With optPBE-vdW, we obtain for the point defect Mn(Ta) in C15 TaV₂ (1 in 8) a substitution energy of 0.80 eV.
With DFT (r2SCAN), we obtain for Ta substituting for Nb (4-fold site) in SrNb5O8 (P4/m) (1 in 10) a substitution energy of -0.07 eV.
Calculations on the point defect Zn(S) in orthorhombic InS (Pnnm) (1 in 16) with DFT-PBEsol yield a substitution energy of 2.54 eV.
Calculations on the point defect I(Te) (next to 6 Pb) in rhombohedral Pb₃SnSe₂Te₂ (R3m) (1 in 8) with hybrid DFT (HSE06) (remark: doubtful: it includes the strain energy of another functional's geometry) yield a substitution energy of 0.36 eV.
Calculations on the point defect Cr(Si) (site 1 of 2) in keatite (SiO₂) (1 in 12) with TM (remark: doubtful: it includes the strain energy of another functional's geometry) yield a substitution energy of 4.07 eV.
With SG4, we obtain for Hg substituting for Zn in CdZnTe2 (P-4m2) (1 in 8) a substitution energy of 0.47 eV.
With TM, we obtain for the point defect Hg(Al) (site 2 of 6) in monoclinic GaAl₆NP₆ (Cm) (1 in 18) (remark: doubtful: it includes the strain energy of another functional's geometry) a substitution energy of 2.49 eV.
Calculations on the point defect Al(Cd) in monoclinic Pb₂CdSnSe₄ (P2/m) (1 in 4) with r²SCAN+rVV10+SOC (remark: doubtful: it includes the strain energy of another functional's geometry) yield a substitution energy of 0.39 eV.
Calculations on the point defect Ti(Nb) (site 1 of 2) in orthorhombic ZrNb₂VN₄ (Pmm2) (1 in 8) with DFT-PBEsol yield a substitution energy of -1.00 eV.
Calculations on the point defect Te(Se) in trigonal Zr₃S₄Se₂ (P-3m1) (1 in 14) with PET-OMAD-S+D3(BJ) (machine-learned potential) yield a substitution energy of 0.73 eV.
Calculations on the point defect Se(O) (site 3 of 6) in triclinic ZnIn₂VO₆ (P1) (1 in 18) with DFT-PBEsol yield a substitution energy of 3.16 eV.
With DFT (r2SCAN), we obtain for the point defect W(Cu) in stannite-type Cu₂ZnSnSe₄ (1 in 8) a substitution energy of 3.33 eV.
With hybrid DFT (HSE06), we obtain for Al substituting for Si (12-fold site) in Ti10Si7 (P-31m) (1 in 14) a substitution energy of 1.30 eV.
With PET-MAD-S 1.6 (machine-learned potential), we obtain for the point defect Sn(As) (8-fold site) in orthorhombic Sr₂Ag₄SbAs₃ (C222) (1 in 9) a substitution energy of -0.12 eV.
Calculations on the point defect Se(Te) in trigonal W₃MoS₇Te (P3m1) (1 in 4) with r²SCAN+D3(BJ) yield a substitution energy of -1.27 eV.
Calculations on Zr substituting for Ti (site 2 of 3) in HfTi6SiC4 (P-6m2) (1 in 24) with DFT (r2SCAN) yield a substitution energy of 0.25 eV.
With vdW-DF3-opt1, we obtain for the point defect Cu(Au) in hexagonal PdAuAg₆ (P-6m2) (1 in 6) (remark: doubtful: it includes the strain energy of another functional's geometry) a substitution energy of 0.50 eV.
Calculations on the point defect Hf(Nb) in hexagonal TiNbGaC (P-6m2) (1 in 8) with PET-OMat-S (machine-learned potential) yield a substitution energy of -0.28 eV.
Calculations on the point defect C(N) (site 1 of 3) in hexagonal VW₅N₆ (P-6m2) (1 in 24) with DFT (r2SCAN) yield a substitution energy of -0.54 eV.
With rSCAN, we obtain for the point defect Bi(Sn) (site 2 of 2) in tetragonal BeCdSn₂As₄ (I-4) (1 in 8) (remark: doubtful: it includes the strain energy of another functional's geometry) a substitution energy of 1.31 eV.
Calculations on the point defect Ba(Sr) in monoclinic SrCa₂Zn₂ (C2/m) (1 in 5) with hybrid DFT (HSE06) yield a substitution energy of 0.04 eV.
With MS0, we obtain for the point defect Al(Si) in tetragonal LaW₂Si₂C (P4/mmm) (1 in 8) (remark: doubtful: it includes the strain energy of another functional's geometry) a substitution energy of 0.21 eV.
Calculations on the point defect Se(Te) in tetragonal ScSbTe (I4/mmm) (1 in 10) with DFT (r2SCAN) yield a substitution energy of -0.49 eV.
With DFT-PBEsol, we obtain for the point defect W(Mo) (next to 6 Se) in a sheet of NbMo₂Se₄Te₂ (1 in 6) (remark: doubtful: the cells may differ in a second way, such as a distortion that only some of them made, so their differences needn't come from the stated change) a substitution energy of 0.36 eV.
With SevenNet-l3i5 (machine-learned potential), we obtain for the point defect As(N) (site 3 of 7) in rhombohedral Y₂Sc₃In₂N₇ (R3m) (1 in 21) a substitution energy of 2.84 eV.
Calculations on the point defect Ag(Cu) in tetragonal Mg₄CuO₅ (I4/mmm) (1 in 5) with r²SCAN+D3(BJ) (remark: doubtful: it includes the strain energy of another functional's geometry) yield a substitution energy of 1.59 eV.
Calculations on the point defect Ga(Al) in tetragonal Sc₉ZrAl₂ (P4/mmm) (1 in 4) with r²SCAN+D3(BJ)-ATM+SOC yield a substitution energy of -0.32 eV.
With rev-vdW-DF2, we obtain for the point defect S(Cl) in a sheet of Y₂GeCl₂ (1 in 14) (remark: doubtful: it includes the strain energy of another functional's geometry) a substitution energy of 0.71 eV.
Calculations on Cd substituting for Fe (next to 8 Fe) in Fe11Si5 (Pm-3m) (1 in 22) with SevenNet-0 (machine-learned potential) yield a substitution energy of 2.70 eV.
With DFT-PBEsol, we obtain for the point defect Pd(Cu) in tetragonal Zr₄CuAs (P4/mcc) (1 in 4) a substitution energy of -1.04 eV.
Calculations on the point defect Sb(P) (site 1 of 2) in hexagonal ZrP (1 in 16) with DFT (r2SCAN) yield a substitution energy of 2.69 eV.
Calculations on the point defect Mn(In) in alpha′-Ag₃In (Pm-3m) (1 in 8) with DFT-PBEsol (remark: doubtful) yield a substitution energy of 1.01 eV.